DFT results

tetragonal TaMnPt2 (space group P4/mmm, no. 123); PBEsol; DOS within ~0.4 eV of E_F: 0.464 states/eV per atom; spin polarisation in the vicinity of the Fermi level: -41.98 %; maximum local spin moment: 2.389 Bohr magnetons
tetragonal Fe2AlGe (space group P4/mmm, no. 123); PBEsol; DOS within ~0.4 eV of E_F: 0.876 states/eV per atom; maximum local spin moment: 0.000 Bohr magnetons; spin polarisation in the vicinity of the Fermi level: -2.68 %
trigonal LaPdHg (space group P31m, no. 157), palladium-site cobalt (next to 6 Hg and 3 La), 1 in 9; r²SCAN+rVV10; DOS within ~0.4 eV of E_F: 0.663 states/eV per atom; spin polarisation in the vicinity of the Fermi level: -2.72 %; cell spin magnetic moment: 1.527 Bohr magnetons; maximum local spin moment: 1.787 Bohr magnetons
hexagonal Mg2Ni3In3 (space group P63/mcm, no. 193), indium-site silicon, 1 in 12; BLYP; DOS within ~0.4 eV of E_F: 0.383 states/eV per atom
monoclinic MgScNb2N4 (space group P2/m, no. 10), neutral scandium on the magnesium site, 32-atom cell; r2SCAN; DOS within ~0.4 eV of E_F: 0.307 states/eV per atom
L12 Ag3In, indium-site palladium, 1 in 8; PBEsol+SOC; DOS within ~0.4 eV of E_F: 0.293 states/eV per atom
tetragonal Au7CuAl2 (space group I4/mmm, no. 139), neutral aluminum vacancy, 30-atom cell; PBEsol; DOS within ~0.4 eV of E_F: 0.332 states/eV per atom
rhombohedral AgTlO2 (space group R-3m, no. 166); HSE06; DOS within ~0.4 eV of E_F: 0.079 states/eV per atom; polycrystalline shear modulus in the Voigt-Reuss-Hill approximation: 22.01 GPa; polycrystalline Young's modulus (Hill): 61.81 GPa; elastic tensor component C11: 136.7 GPa; elastic tensor component C12: 76.89 GPa; elastic tensor component C13: 78.82 GPa
L12 TaCo3 (space group Pm-3m), Bi substituting for Ta, 1 in 8; r2SCAN; DOS within ~0.4 eV of E_F: 0.855 states/eV per atom
tetragonal Sc2HfIr9 (space group P4/mmm, no. 123), neutral iridium on the scandium site, 24-atom cell; PBEsol; DOS within ~0.4 eV of E_F: 0.763 states/eV per atom
L12-ordered Fe3Pt, platinum-site magnesium, 1 in 8; PBEsol; DOS within ~0.4 eV of E_F: 1.226 states/eV per atom; spin polarisation in the vicinity of the Fermi level: -26.69 %; cell spin magnetic moment: 63.31 Bohr magnetons; maximum local spin moment: 2.620 Bohr magnetons
tetragonal BaPd3Ga4 (space group P4/mmm, no. 123), gallium-site aluminum, 1 in 16; r2SCAN; DOS within ~0.4 eV of E_F: 0.417 states/eV per atom
trigonal Sc2Pd3Al (space group P-3m1, no. 164), aluminum-site cadmium, 1 in 8; HSE06; DOS within ~0.4 eV of E_F: 0.432 states/eV per atom
La5Pb3S (space group P63/mcm), Bi substituting for Pb, 1 in 12; r2SCAN; DOS within ~0.4 eV of E_F: 0.652 states/eV per atom
monoclinic La3Ag5Zn6 (space group C2/m, no. 12), neutral silver on the lanthanum site (17-fold site), 28-atom cell; M06-SX; DOS within ~0.4 eV of E_F: 0.374 states/eV per atom
tetragonal Ti6CuRhPt4 (space group I4/mmm, no. 139); LDA; DOS within ~0.4 eV of E_F: 1.059 states/eV per atom